| formula | symmetry | case | theory | remark | result |
|---|---|---|---|---|---|
| RbGa2F7 | Cmmm | - | HSE06 | doubtful | directionally averaged hole effective mass (harmonic mean) 3.913 m_0 |
| Pb2ZrSnO6 | R3 | - | mBJ | - | directionally averaged hole effective mass (harmonic mean) 1.129 m_0 |
| CaMg2PBi | P3m1 | - | r²SCAN | - | directionally averaged hole effective mass (harmonic mean) 0.247 m_0 |
| MgGa2Se3Te | C2 | - | vdW-DF-cx | - | directionally averaged hole effective mass (harmonic mean) 0.446 m_0 |
| ordered Mg0.5Cd0.5O | Pmmn | - | r²SCAN | doubtful | directionally averaged hole effective mass (harmonic mean) 1.304 m_0 |
| CaAu2SiS4 | I222 | - | r²SCAN | - | directionally averaged hole effective mass (harmonic mean) 0.532 m_0; 50th-percentile optical transition energy 6.035 eV |
| CaMgW2O8 | I-4 | - | HSE06 | doubtful | directionally averaged hole effective mass (harmonic mean) 1.936 m_0 |
| Al4GaP2As3 | Cm | - | mBEEF | - | directionally averaged hole effective mass (harmonic mean) 0.382 m_0 |
| Cs2RbMg12As9 | Cmmm | - | PBEsol | - | directionally averaged hole effective mass (harmonic mean) 0.901 m_0; energy relative to the composition-weighted average of CsMg4As3 and RbMg4As3 in their P4/mmm forms 0.539 meV/atom |
| CdSnZn2Te4 | I-4 | - | r²SCAN | - | directionally averaged hole effective mass (harmonic mean) 0.491 m_0 |
| LiH2N | C2/c | 2D form, 2-layer | MVS | - | directionally averaged hole effective mass (harmonic mean) 1.046 m_0 |
| Cu2MoSe4 | I-42m | 2D form, 2-layer | rVV10 | - | directionally averaged hole effective mass (harmonic mean) 0.572 m_0 |
| SnGeBi2Se5 | Cm | - | r²SCAN | - | directionally averaged hole effective mass (harmonic mean) 0.310 m_0 |
| In3GaTe3Se | Pm | - | r2SCAN+D3(BJ) | - | directionally averaged hole effective mass (harmonic mean) 0.246 m_0; energy relative to the composition-weighted average of In3GaSe4 and In3GaTe4 in their R3m forms 19.20 meV/atom |
| Ba3RaTe4 | Pm-3m | - | r2SCAN+rVV10 | - | directionally averaged hole effective mass (harmonic mean) 0.415 m_0; energy relative to the composition-weighted average of RaTe and BaTe in their Fm-3m forms 5.675 meV/atom |
| SrSn2Te3 | Immm | - | r²SCAN | - | directionally averaged hole effective mass (harmonic mean) 0.140 m_0 |